Simulation summary

Within r2SCAN+rVV10, a free-standing (001) slab of monoclinic (P21/c) ZrO2 with 6 cation layers (2×1 cell, bare, doped with 1 Nb for Zr and 1 N for O per 54 Å² cell, dopants in the second cation layer) (remark: not checked against measurements) is found to have a mean Nb ECoN of 4.7, an average bond length around niobium of 1.954 Å, a mean Nb Bader charge of 2.71 e, a ⟨N_cat⟩ of N of 3, an average bond length around nitrogen of 2.080 Å and a mean N Bader charge of -1.54 e.